DFT results

formula  symmetry  case  method  remark  migration barrier for diffusion in three dimensions (without zero-point energy) [eV]  migration barrier for diffusion in three dimensions (with zero-point energy from r2SCAN) [eV]
cubic iridium  #225  Ar interstitial migration  PBEsol on rescaled r2SCAN geometries  not checked against measurements; the small cell strains the interstitial, raising its energy; the small cell strains the saddle, raising its energy  0.98  0.95
hexagonal tungsten monocarbide  #187  Cl interstitial migration, at the energy minimum Cl displaces one C atom and sits on its lattice site  r2SCAN+rVV10 on rescaled r2SCAN geometries  not checked against measurements; the small cell strains the interstitial, raising its energy; the small cell strains the saddle, raising its energy; a lower path may have been missed  4.91  4.90